Computed values

At the r2SCAN+rVV10 level, C4H24Cl7LuN4 (#32) shows a 4f-projected electron count per Lu site in the occupied bands of 14, an occupied Lu 4f band centre relative to the VBM of -2.22 eV, a 2p-projected electron count per C site in the occupied bands of 3.2, an occupied C 2p band centre relative to the VBM of -4.18 eV, a 3p-projected electron count per Cl site in the occupied bands of 5.6 and an occupied Cl 3p band centre relative to the VBM of -0.80 eV.
According to r2SCAN+rVV10, C3S8 (#2) has an average QTAIM atomic volume of C of 10.3 Å3 and an average QTAIM atomic volume of S of 24.1 Å3.